Computed values

[LAK on r2SCAN geometries] cubic SrTiO3 (Pm-3m) with Sb at 3.7% of the Ti positions and a dopant density of 6.2 × 10²⁰ /cm³, without spin-orbit coupling, periodic arrangement of neutral dopant atoms, undoped bulk r2SCAN cell dimensions (remark: not checked against measurements; forms that distort the whole host were lower): ratio of free-electron concentration to dopant concentration = 1
[HSE06 on r2SCAN geometries] Si3Ge (P-4m2) with Bi on 1.04% of the Si sites (3.8×10²⁰ cm⁻³), ordered alloy, periodic array of neutral dopants, site beside 2 Si and 2 Ge, at the undoped r2SCAN lattice, site symmetry mm2, no spin-orbit coupling (remark: not checked against measurements; another form is close in energy, and other methods may prefer it): ratio of free-electron concentration to dopant concentration = 1
[LAK on r2SCAN geometries] InGaZnO4 (space group R3m) doped with 1.4×10²¹ cm⁻³ Re on 11.1% of the Zn sites, crystal with Ga and Zn on separate layers, periodic array of neutral dopants, at the pristine r2SCAN lattice, dopant site point group 1, spin-orbit coupling not included (remark: not checked against measurements; another form is close in energy, and other methods may prefer it; one dopant per cell can't show mixed charge states): ratio of free-electron concentration to dopant concentration = 1
[HSE06 on r2SCAN geometries] heavily Ge-doped ZnO (P6₃mc) at a doping level of 8.8×10²⁰ cm⁻³ (2.08% of Zn replaced), without spin-orbit coupling, r2SCAN cell size and shape kept as before doping, periodically spaced neutral dopants, local point group 3m (remark: not checked against measurements): ratio of free-electron concentration to dopant concentration = 2, computed host E_g without dopants = 2.513 eV
[TASK on r2SCAN geometries] cubic ZnS (F-43m) with Cl at 1.56% of the S positions and a dopant density of 4.0 × 10²⁰ /cm³, without spin-orbit coupling, periodic arrangement of neutral dopant atoms, undoped bulk r2SCAN cell dimensions (remark: not checked against measurements): ratio of free-electron concentration to dopant concentration = 1
[HSE06 on r2SCAN geometries] MgZnO2(Pmc21):Ga_Zn 12.5%, 2.6×10²¹ cm⁻³, ordered alloy supercell, periodic charge-neutral doping, pristine r2SCAN lattice constants, SOC not included (remark: not checked against measurements): ratio of free-electron concentration to dopant concentration = 1, computed host E_g without dopants = 3.845 eV
[r²SCAN] Ge_Zn-doped Zn2SnO4 (P4122) at 3.12% Zn-site occupancy, 7.7×10²⁰ cm⁻³, ordered array of neutral impurities, 6 nearest-neighbor O, pure host's r2SCAN lattice, local symmetry 2, spin-orbit coupling neglected (remark: not checked against measurements; another form is close in energy, and other methods may prefer it): ratio of free-electron concentration to dopant concentration = 2
[LAK on r2SCAN+rVV10 geometries] Br-doped γ-InSe (space group R3m), 2% Br on the Se sublattice, 3.4×10²⁰ cm⁻³, layered bulk, periodic neutral impurities, site with 3 In neighbors in the layer's upper half (z), cell held at the host r2SCAN+rVV10 lattice, point group 3m at the dopant, SOC neglected (remark: not checked against measurements; another form is close in energy, and other methods may prefer it): ratio of free-electron concentration to dopant concentration = 1
[TASK on r2SCAN geometries] wurtzite CdSe (P63mc) with Al on 6.25% of the Cd sites (1.1×10²¹ cm⁻³), periodic array of neutral dopants, at the undoped r2SCAN+rVV10 lattice, no spin-orbit coupling (remark: not checked against measurements): ratio of free-electron concentration to dopant concentration = 1
[HSE06 on r2SCAN geometries] MgZnO2(Pmc21):Al_Mg 12.5%, 2.6×10²¹ cm⁻³, ordered alloy supercell, periodic charge-neutral doping, pristine r2SCAN lattice constants, SOC not included (remark: not checked against measurements): ratio of free-electron concentration to dopant concentration = 1, computed host E_g without dopants = 3.845 eV
[LAK on r2SCAN geometries] InGaZnO4 (space group R3m) with 4% W substitution on the In sublattice (4.9×10²⁰ cm⁻³), Ga and Zn in separate layers, periodic neutral dopants, undoped r2SCAN lattice, site symmetry 3m, no SOC (remark: not checked against measurements; one dopant per cell can't show mixed charge states; dopant states pin the Fermi level, so the carrier count is an estimate): ratio of free-electron concentration to dopant concentration = 0.63
[TASK on r2SCAN+rVV10 geometries] Si-doped γ-InSe (space group R3m), 2% Si on the In sublattice, 3.4×10²⁰ cm⁻³, bulk, supercell with neutral dopants, site next to 3 Se and 1 In in the lower (−z) half-layer, fixed undoped r2SCAN+rVV10 lattice, Wyckoff site symmetry 3m, spin-orbit coupling omitted (remark: not checked against measurements; another form is close in energy, and other methods may prefer it): ratio of free-electron concentration to dopant concentration = 1
[LAK on r2SCAN geometries] Sn-doped BP (F-43m, 6.25% of B sites substituted, 2.7×10²¹ cm⁻³), without spin-orbit coupling, periodic arrangement of neutral dopant atoms, undoped bulk r2SCAN cell dimensions (remark: not checked against measurements): ratio of free-electron concentration to dopant concentration = 1
[LAK on r2SCAN geometries] rutile GeO2:H (P42/mnm) with H_O on 1.04% of O sites, 7.5×10²⁰ cm⁻³, without spin-orbit coupling, periodic arrangement of neutral dopant atoms, undoped bulk r2SCAN cell dimensions (remark: not checked against measurements): ratio of free-electron concentration to dopant concentration = 1
[HSE06 on r2SCAN geometries] α-Ga2O3 (R-3c) with H on 2.08% of the O sites (1.3×10²¹ cm⁻³), periodic array of neutral dopants, at the undoped r2SCAN lattice, no spin-orbit coupling (remark: not checked against measurements): ratio of free-electron concentration to dopant concentration = 1, computed host E_g without dopants = 4.616 eV
[LAK on r2SCAN geometries] I-doped CdTe (F-43m, 2.3×10²⁰ cm⁻³, 1.56% of Te sites substituted), neutral dopant repeated periodically, cell clamped at the dopant-free r2SCAN+rVV10 lattice, SO coupling ignored (remark: not checked against measurements): ratio of free-electron concentration to dopant concentration = 1